DFT results

BLYP gives MnFeCo₆ [P4/mmm] a magnetic moment of 1.63 μB/atom.